HSE06 run on Ni2Si [Pmmn, #59] (remark: doubtful: it includes the strain energy of another functional's geometry) finished: formation enthalpy = -0.51 eV atom⁻¹ [measured: Ni2Si (orthorhombic, Pnma): formation enthalpy = -34.1 kcal/mol (298 K)]
LDA run on ZrPdNiAl [F-43m] (remark: doubtful: it includes the strain energy of another functional's geometry) finished: formation enthalpy = -0.70 eV atom⁻¹
AM05 run on Ti3Nb2AlRu6 [C2/m] (remark: doubtful: it includes the strain energy of another functional's geometry) finished: formation enthalpy = -0.57 eV atom⁻¹
PBEsol run on HfScZnGa [F-43m, #216] finished: formation enthalpy = -0.41 eV atom⁻¹
LDA run on In2Ga2P3Sb [Cmm2] (remark: doubtful: it includes the strain energy of another functional's geometry) finished: formation enthalpy = -0.19 eV atom⁻¹
SCAN run on K2Mg3SiP4 [C222, #21] (remark: doubtful: it includes the strain energy of another functional's geometry) finished: formation enthalpy = -0.68 eV atom⁻¹
r²SCAN+rVV10 run on Pb6SSe3Te2 [C2/m] (remark: doubtful: it includes the strain energy of another functional's geometry) finished: formation enthalpy = -0.60 eV atom⁻¹
r2SCAN run on WCu5 [R32, #155] finished: formation enthalpy = 0.37 eV atom⁻¹